Simulation summary

r2SCAN gives a single S atom inserted into amorphous W2N (in one cell, at the highest saddle of the easiest endless path, with nearby atoms W 2.28, W 2.28, W 2.32, W 2.36, N 2.40, N 2.58, W 2.86 Å away, without zero-point energy) (remark: not checked against measurements; an unconverged hop may be higher; for H in metallic glasses such barriers are mostly above the measured ones; a learned potential made the glass) a permeation activation energy EP per atom relative to S2 gas in its triplet state of 1.89 eV. r2SCAN predicts that an extra Cl atom in amorphous W36Si14N50 (mean over cells, without zero-point energy) (remark: not checked against measurements; a cell of the glass isn't fully settled; the settled glass's own saddles weren't calculated, which makes the barrier unsure; leaves out a cell with no converged saddle; for H in metallic glasses such barriers are mostly above the measured ones; a learned potential made the glass) has an overall activation barrier per atom for permeation from Cl2 in the gas phase of 3.35 eV and a diffusion activation energy of 4.48 eV.